## Sc3RuAg2 (space group P4/mmm, #123)
PBEsol results
volume: 18.1 Å³/atom

## WRh3 (space group P63/mmc, #194)
r2SCAN results
remark: without LO-TO splitting
highest zone-center phonon frequency: 251 cm-1

## ordered CuIn0.5Al0.5Se1.5S0.5 (space group P1, #1)
rSCAN results
remark: doubtful: it includes the strain energy of another functional's geometry
formation energy: -0.69 eV/atom

## LaScTa2O8 (space group C2), -3% biaxial strain in the (100) plane, other dimensions held
TASK results
computed band gap: 4.86 eV

## CsSrInCl6 (space group P312, #149)
optB88-vdW results
formation energy: -1.99 eV/atom

## RhBr3 (space group C2/m, #12), at 2 GPa
r2SCAN+D3(BJ) results
lowest optical phonon at the zone centre (negative if imaginary): 79.54 cm⁻¹

## Ag3AuS2 (space group R32, #155)
PBEsol results
lowest optical phonon at the zone centre (negative if imaginary): 41.58 cm⁻¹
mean electronic relative permittivity: 9.149
long-wavelength refractive index (mean over directions): 3.025

## TiCr5 (space group C2/m, #12)
PBEsol results
lowest optical phonon at the zone centre (negative if imaginary): 216.2 cm⁻¹